Simulation summary

compound  space group  system  method  remark  result
aqueous reaction SiF2NH(SiH2NH) (ring cluster model of silicon nitride) + H3O⁺ with acid hydrolysis of the Si–N bond at SiF2-NH  -  direct reaction in 1 M etchant without forming an adduct, 3 extra explicit solvent waters  r2SCAN-D4/SMD//B3LYP-D4  this method missed its lab check  relative Gibbs energy of the pre-reactive complex (25 °C, separated reactants as zero) 30.1 kJ mol⁻¹; product-complex free energy at 25 °C, referenced to the free reactants -113.2 kJ mol⁻¹
α-In2Se3-type monolayer Al2S2Se (S-Al-S-Al-Se, bottom to top)  -  polar structure (tetrahedral metal below), homogeneous reversal with the lattice fixed, starting from tetrahedral metal below and octahedral above, s is the all-atom path length  r2SCAN+rVV10  not checked against measurements  change in electrostatic potential from the vacuum below to the vacuum above at s = 0.33 Å along the path -2.14 V; change in electrostatic potential from the vacuum below to the vacuum above at s = 0.66 Å along the path -2.00 V; change in electrostatic potential from the vacuum below to the vacuum above at s = 1 Å along the path -1.78 V; change in electrostatic potential from the vacuum below to the vacuum above at s = 1.34 Å along the path -1.48 V; change in electrostatic potential from the vacuum below to the vacuum above at s = 1.67 Å along the path -1.10 V; change in electrostatic potential from the vacuum below to the vacuum above at s = 2.02 Å along the path -0.56 V
Ni3Si  Pm-3m  W migration by the interstitial mechanism  RPBE on r2SCAN geometries  not checked against measurements  E_m (3D) 1.48 eV; dissolution energy of W at the rate-limiting saddle point (reference: bulk tungsten) 5.89 eV
amorphous In-Zn oxide (In:Zn = 1:3)  -  H atom (neighbours Zn at 1.63 Å (which has 4 O), Zn at 1.71 Å (4 O); nearest O at 2.35 and 2.51 Å) at an O vacancy with one H 2.1 Å away (charge -1; as H on metal; the missing O was bonded to 2 In and 2 Zn; the metals nearest to the vacant site are Zn at 1.7 Å, In at 2.0 Å, Zn at 2.3 Å, In at 2.6 Å and Zn at 2.6 Å)  r²SCAN  such values missed their lab check, which had only other elements; a learned potential made the glass; it may ionize in a larger cell; metals trap two of the electrons, and in HSE06 such forms are almost never as stable as charge +1  ²H quadrupole coupling constant C_Q 0.088 MHz; quadrupole asymmetry parameter η 0.09
C  Fd-3m  O on C's site next to a vacancy of C, net spin 1 μB at charge +1 and 2 μB at charge 0  HSE  may be a broken-symmetry spin state  mass-weighted lattice relaxation ΔQ between the +1 and 0 charge states 0.35 amu^½ Å; ΔR_max between charge states +1 and 0 0.05 Å
gaseous Hdmpd  -  name: 2,4-dimethyl-1,3-pentadiene  binary-encounter-Bethe (BEB) theory on G0W0 levels//ωB97X-D3(BJ)  not checked against measurements  70 eV total electron ionisation (EI) cross-section 19.2 Å²; 100 eV total electron ionisation (EI) cross-section 18.6 Å²; 200 eV total electron ionisation (EI) cross-section 14.5 Å²; 500 eV total electron ionisation (EI) cross-section 8.43 Å²; 1000 eV total electron ionisation (EI) cross-section 5.09 Å²
thermal atomic layer deposition of CoSi from CoH(PF3)4, followed by Si2Cl6 and then H2, on the mixed Co/Si-terminated CoSi(100) surface  -  doses: 10 Pa for 2 s then 100 Pa for 10 s then 100 Pa for 10 s, with 5 s purges  a mean-field microkinetic model on optB88-vdW//rev-vdW-DF2 (worse than guessing on published processes)  this model missed its lab check; growth from the precursor alone may be false; some by-products' volatility is assumed; no growth of CoSi, with solid CoP favoured; that may be false, as this functional puts deposition too far uphill  net growth per cycle of silicon at a deposition temperature of 100 °C 0.013 atoms/nm²
gas-phase formation of In(NH2)2Cl and HCl from In(NH2)Cl2 and NH3 by protonolysis  -  -  CCSD(T)//ωB97X-D3(BJ)  -  heat of reaction ΔH at 298 K 93.6 kJ mol⁻¹
clean GaN(10-10) slab  -  surface Ga atom (bonded to 3 N, and to O of the adsorbate; 0.1 Å below the adsorbate-free surface's top heavy atom; one of 2 alike) beside reacted H2O2 (split into HO2 (on Ga) and H (on N)), adsorption density 1.01 nm⁻²  HSE06 ΔSCF on r2SCAN+rVV10 geometries  its lab check passed, but had no case like this; other products may be lower  Ga 2p3/2 binding energy shift relative to the substrate peak 0.45 eV
gas-phase oxidative addition of H2S to Mo(CO)5 to form MoH(SH)(CO)5  -  -  ωB97M-V//ωB97X-D3(BJ)  this method missed its lab check on transition metals' reaction enthalpies; the path may end in a higher isomer of the product  heat of reaction ΔH at 298 K -51.1 kJ mol⁻¹; Δ_rG(100 °C, 1 bar) 0.1 kJ mol⁻¹; Δ_rG(200 °C, 1 bar) 13.8 kJ mol⁻¹; Δ_rG(300 °C, 1 bar) 27.3 kJ mol⁻¹; Δ_rG(400 °C, 1 bar) 40.6 kJ mol⁻¹
zinc blende GaN co-doped with 2.08% Li and 4.17% Si on the cation sites  -  fully relaxed, single Ga45Si2LiN48 SQS  r²SCAN  not checked against measurements  ΔE vs. wurtzite (B4) 22.3 meV per formula unit
CCHCHO(ads) → CCHCO(ads) + H(ads) on the Pt(111) surface  -  -  rev-vdW-DF2  not checked against measurements  surface reaction energy ΔE, each adsorbate in its own cell -0.35 eV